Simulation summary

DD-RSH-CAM run on α-WO3 in P4/nmm finished: calculated Eg (DD-RSH-CAM) = 2.50 eV; vs experiment: WO3 (monoclinic): band gap = 2.6 eV (approximate value)